Calculated properties

NaSn5 (P-421m); r2SCAN; plasma frequency 4.33 eV; rms Fermi velocity ⟨v_F²⟩^(1/2) 11.6 ×10⁵ m/s; interconnect figure of merit ρλ 31.6 ×10⁻¹⁶ Ω m²; minimum plasma energy ħω_p 0.72 eV; maximum Drude plasma frequency 5.27 eV; ρ × λ (best axis) 21.5 ×10⁻¹⁶ Ω m²
YMg6Ag2 (P4/mmm, #123); r2SCAN; plasma frequency 6.17 eV; rms Fermi velocity ⟨v_F²⟩^(1/2) 8.56 ×10⁵ m/s; interconnect figure of merit ρλ 11.5 ×10⁻¹⁶ Ω m²; minimum plasma energy ħω_p 5.43 eV; maximum Drude plasma frequency 6.50 eV; ρ × λ (best axis) 10.5 ×10⁻¹⁶ Ω m²
CuGeP2 (I-42d, #122); r2SCAN; plasma frequency 4.36 eV; rms Fermi velocity ⟨v_F²⟩^(1/2) 4.82 ×10⁵ m/s; interconnect figure of merit ρλ 14.3 ×10⁻¹⁶ Ω m²; minimum plasma energy ħω_p 4.25 eV; maximum Drude plasma frequency 4.56 eV; ρ × λ (best axis) 14.0 ×10⁻¹⁶ Ω m²
Zr2Cu2P3 (C2/m); r2SCAN; plasma frequency 2.39 eV; rms Fermi velocity ⟨v_F²⟩^(1/2) 3.30 ×10⁵ m/s; interconnect figure of merit ρλ 31.4 ×10⁻¹⁶ Ω m²; minimum plasma energy ħω_p 2.18 eV; maximum Drude plasma frequency 2.50 eV; ρ × λ (best axis) 26.4 ×10⁻¹⁶ Ω m²
L21 Cu2HfAl; r2SCAN; plasma frequency 5.90 eV; rms Fermi velocity ⟨v_F²⟩^(1/2) 8.33 ×10⁵ m/s; interconnect figure of merit ρλ 11.8 ×10⁻¹⁶ Ω m²
BiSc6Se4 (Cmcm); r2SCAN; plasma frequency 2.13 eV; rms Fermi velocity ⟨v_F²⟩^(1/2) 2.32 ×10⁵ m/s; interconnect figure of merit ρλ 27.1 ×10⁻¹⁶ Ω m²; minimum plasma energy ħω_p 1.90 eV; maximum Drude plasma frequency 2.25 eV; ρ × λ (best axis) 23.3 ×10⁻¹⁶ Ω m²
Sc3Ru4Sn (R-3m, #166); r2SCAN; plasma frequency 4.00 eV; rms Fermi velocity ⟨v_F²⟩^(1/2) 3.94 ×10⁵ m/s; interconnect figure of merit ρλ 13.2 ×10⁻¹⁶ Ω m²; minimum plasma energy ħω_p 3.98 eV; maximum Drude plasma frequency 4.06 eV; ρ × λ (best axis) 12.7 ×10⁻¹⁶ Ω m²
Hf2Zn3Ga (Fmmm); r2SCAN; plasma frequency 3.81 eV; rms Fermi velocity ⟨v_F²⟩^(1/2) 4.98 ×10⁵ m/s; interconnect figure of merit ρλ 17.5 ×10⁻¹⁶ Ω m²; minimum plasma energy ħω_p 3.60 eV; maximum Drude plasma frequency 4.12 eV; ρ × λ (best axis) 16.2 ×10⁻¹⁶ Ω m²
Ca2Zn4Al3 (Cmce, #64); r2SCAN; plasma frequency 4.22 eV; rms Fermi velocity ⟨v_F²⟩^(1/2) 6.25 ×10⁵ m/s; interconnect figure of merit ρλ 18.4 ×10⁻¹⁶ Ω m²; minimum plasma energy ħω_p 3.30 eV; maximum Drude plasma frequency 4.86 eV; ρ × λ (best axis) 14.8 ×10⁻¹⁶ Ω m²
BaTbMn2O5 (P4/nmm, #129); r2SCAN+U; plasma frequency 1.02 eV; rms Fermi velocity ⟨v_F²⟩^(1/2) 2.59 ×10⁵ m/s; interconnect figure of merit ρλ 128 ×10⁻¹⁶ Ω m²; minimum plasma energy ħω_p 0.06 eV; maximum Drude plasma frequency 1.25 eV; ρ × λ (best axis) 85.4 ×10⁻¹⁶ Ω m²
NbPt4Be3 (P4/mmm, #123); r2SCAN; plasma frequency 5.54 eV; rms Fermi velocity ⟨v_F²⟩^(1/2) 7.59 ×10⁵ m/s; interconnect figure of merit ρλ 13.8 ×10⁻¹⁶ Ω m²; minimum plasma energy ħω_p 4.95 eV; maximum Drude plasma frequency 5.81 eV; ρ × λ (best axis) 12.0 ×10⁻¹⁶ Ω m²
Hf2ZrSi2 (P4/mbm, #127); r2SCAN; plasma frequency 3.71 eV; rms Fermi velocity ⟨v_F²⟩^(1/2) 3.73 ×10⁵ m/s; interconnect figure of merit ρλ 13.8 ×10⁻¹⁶ Ω m²; minimum plasma energy ħω_p 3.50 eV; maximum Drude plasma frequency 4.10 eV; ρ × λ (best axis) 11.3 ×10⁻¹⁶ Ω m²
Ba2RuPdGa6 (R-3m, #166); r2SCAN; plasma frequency 2.73 eV; rms Fermi velocity ⟨v_F²⟩^(1/2) 4.02 ×10⁵ m/s; interconnect figure of merit ρλ 27.6 ×10⁻¹⁶ Ω m²; minimum plasma energy ħω_p 2.46 eV; maximum Drude plasma frequency 2.85 eV; ρ × λ (best axis) 25.5 ×10⁻¹⁶ Ω m²
Ti2Ni4Zn3 (C2/m, #12); r2SCAN; plasma frequency 2.53 eV; rms Fermi velocity ⟨v_F²⟩^(1/2) 2.77 ×10⁵ m/s; interconnect figure of merit ρλ 24.0 ×10⁻¹⁶ Ω m²; minimum plasma energy ħω_p 1.84 eV; maximum Drude plasma frequency 3.11 eV; ρ × λ (best axis) 16.6 ×10⁻¹⁶ Ω m²
Rh3Si4 (Pnma, #62); r2SCAN; plasma frequency 3.24 eV; rms Fermi velocity ⟨v_F²⟩^(1/2) 6.98 ×10⁵ m/s; interconnect figure of merit ρλ 33.2 ×10⁻¹⁶ Ω m²; minimum plasma energy ħω_p 1.87 eV; maximum Drude plasma frequency 4.41 eV; ρ × λ (best axis) 17.8 ×10⁻¹⁶ Ω m²
Zr2AgGe2 (P4/mbm, #127); r2SCAN; plasma frequency 2.57 eV; rms Fermi velocity ⟨v_F²⟩^(1/2) 4.08 ×10⁵ m/s; interconnect figure of merit ρλ 31.9 ×10⁻¹⁶ Ω m²; minimum plasma energy ħω_p 1.84 eV; maximum Drude plasma frequency 3.61 eV; ρ × λ (best axis) 16.6 ×10⁻¹⁶ Ω m²